Computed values

NiPd2Sb6 in P-31m was studied in r2SCAN meta-GGA, where its average Ni Bader charge equals -0.19 e, its average Pd Bader charge equals -0.53 e and its average Sb Bader charge equals 0.21 e.
Within r2SCAN+rVV10, HgPuI3 in P-1 is found to have an average Hg Bader charge of -0.01 e, an average Pu Bader charge of 1.75 e and an average I Bader charge of -0.58 e.
TiPtCuGa in F-43m was studied in r2SCAN meta-GGA, where its average Ti Bader charge equals 1.50 e, its average Pt Bader charge equals -1.63 e, its average Cu Bader charge equals -0.19 e and its average Ga Bader charge equals 0.33 e.
ScCu4Si2 in P42/mnm was studied in r2SCAN meta-GGA, where its average Sc Bader charge equals 1.59 e, its average Cu Bader charge equals -0.18 e and its average Si Bader charge equals -0.43 e.
C11H8Br2 in P-1 was studied in r2SCAN+rVV10, where its average C Bader charge equals -0.02 e, its average H Bader charge equals 0.07 e and its average Br Bader charge equals -0.14 e.
tantalum(IV) iodide (TaI4) in P-1 was studied in r2SCAN+rVV10, where its average Ta Bader charge equals 1.61 e and its average I Bader charge equals -0.40 e.
Within r2SCAN+U, GdCrO3 in Pnma is found to have an average Gd Bader charge of 2.16 e, an average Cr Bader charge of 1.85 e and an average O Bader charge of -1.34 e.
V2BrCl3 in C2/m was studied in r2SCAN+U+rVV10, where its average V Bader charge equals 1.41 e, its average Br Bader charge equals -0.65 e and its average Cl Bader charge equals -0.72 e.
Within r2SCAN meta-GGA, RhPt3Sn in Cmcm is found to have an average Rh Bader charge of -0.09 e, an average Pt Bader charge of -0.35 e and an average Sn Bader charge of 1.16 e.
Within r2SCAN meta-GGA, La8AgGa2 in C2/m is found to have an average La Bader charge of 0.66 e, an average Ag Bader charge of -1.75 e and an average Ga Bader charge of -1.78 e.
Within r2SCAN+U+rVV10, FeI3Cl4 in Imm2 is found to have an average Fe Bader charge of 1.60 e, an average I Bader charge of 0.25 e and an average Cl Bader charge of -0.58 e.
Ni2Pt9In in P4/mmm was studied in r2SCAN meta-GGA, where its average Ni Bader charge equals 0.55 e, its average Pt Bader charge equals -0.25 e and its average In Bader charge equals 1.15 e.
Within r2SCAN+U, HfV2O6 in Cm is found to have an average Hf Bader charge of 2.79 e, an average V Bader charge of 2.21 e and an average O Bader charge of -1.20 e.
Within r2SCAN meta-GGA, RhPtBi2 in P-3m1 is found to have an average Rh Bader charge of -0.44 e, an average Pt Bader charge of -0.75 e and an average Bi Bader charge of 0.59 e.
Pa2VF11 in C2/c was studied in r2SCAN meta-GGA, where its average Pa Bader charge equals 3.10 e, its average V Bader charge equals 1.84 e and its average F Bader charge equals -0.73 e.
Within r2SCAN meta-GGA, V4GeC2 in Cmcm is found to have an average V Bader charge of 1.19 e, an average Ge Bader charge of -1.20 e and an average C Bader charge of -1.79 e.
CsGaO2 in Pbca was studied in r2SCAN meta-GGA, where its average Cs Bader charge equals 0.84 e, its average Ga Bader charge equals 1.93 e and its average O Bader charge equals -1.39 e.
Ca2Pd3Zn in R-3m was studied in r2SCAN meta-GGA, where its average Ca Bader charge equals 1.33 e, its average Pd Bader charge equals -0.90 e and its average Zn Bader charge equals 0.03 e.
Within r2SCAN+U+rVV10, RbAgMn2Br8 in P-3 is found to have an average Rb Bader charge of 0.88 e, an average Ag Bader charge of 0.70 e, an average Mn Bader charge of 1.32 e and an average Br Bader charge of -0.53 e.
Within r2SCAN meta-GGA, ScRhBi2 in P4/nmm is found to have an average Sc Bader charge of 1.55 e, an average Rh Bader charge of -0.92 e and an average Bi Bader charge of -0.31 e.
BaZn2GaSi in I4mm was studied in r2SCAN meta-GGA, where its average Ba Bader charge equals 1.20 e, its average Zn Bader charge equals -0.02 e, its average Ga Bader charge equals -0.39 e and its average Si Bader charge equals -0.77 e.
Within r2SCAN meta-GGA, CoMnGaSe4 in P4122 is found to have an average Co Bader charge of 0.66 e, an average Mn Bader charge of 1.19 e, an average Ga Bader charge of 1.02 e and an average Se Bader charge of -0.72 e.
Within r2SCAN meta-GGA, TaMnRhGa in F-43m is found to have an average Ta Bader charge of 1.20 e, an average Mn Bader charge of -0.15 e, an average Rh Bader charge of -1.24 e and an average Ga Bader charge of 0.19 e.
V6WGe in Pm-3 was studied in r2SCAN meta-GGA, where its average V Bader charge equals 0.51 e, its average W Bader charge equals -1.68 e and its average Ge Bader charge equals -1.35 e.
Within r2SCAN meta-GGA, VFe5Si2 in R-3m is found to have an average V Bader charge of 1.04 e, an average Fe Bader charge of -0.18 e and an average Si Bader charge of -0.07 e.
Pr3ReO8 in P21/c was studied in r2SCAN meta-GGA, where its average Pr Bader charge equals 2.25 e, its average Re Bader charge equals 3.11 e and its average O Bader charge equals -1.23 e.
HoPtIn in P-62m was studied in r2SCAN meta-GGA, where its average Ho Bader charge equals 1.65 e, its average Pt Bader charge equals -1.76 e and its average In Bader charge equals 0.12 e.
CaReN2 in P4/mmm was studied in r2SCAN meta-GGA, where its average Ca Bader charge equals 1.48 e, its average Re Bader charge equals 1.43 e and its average N Bader charge equals -1.46 e.
Hf4MoC3N2 in R-3m was studied in r2SCAN meta-GGA, where its average Hf Bader charge equals 2.09 e, its average Mo Bader charge equals 1.43 e, its average C Bader charge equals -1.99 e and its average N Bader charge equals -1.92 e.
Within r2SCAN meta-GGA, Ti2ReHg in P4/mmm is found to have an average Ti Bader charge of 1.35 e, an average Re Bader charge of -1.62 e and an average Hg Bader charge of -1.09 e.
Ca2AgAu7 in P-4m2 was studied in r2SCAN meta-GGA, where its average Ca Bader charge equals 1.49 e, its average Ag Bader charge equals 0.17 e and its average Au Bader charge equals -0.45 e.
Within r2SCAN meta-GGA, Sc2Ru3Si in P63/mmc is found to have an average Sc Bader charge of 1.55 e, an average Ru Bader charge of -1.02 e and an average Si Bader charge of -0.03 e.